Calculated properties

Within r2SCAN on r2SCAN+rVV10 geometries, a substrate-free HfO<sub>2</sub> film 8 cation layers thick, cut parallel to the (112) plane of the tetragonal P42/nmc crystal (orientation given for a 3.6 × 3.6 × 5.2 Å bulk cell, each surface carrying 3 adsorbed HCl per 36 Å²) (remark: not checked against measurements; it may have no barrier to the lower form; sensitive to the arrangement of H; only metastable) is found to have an unsigned vacuum potential jump ΔV<sub>vac</sub> between opposite faces of 0.00 eV.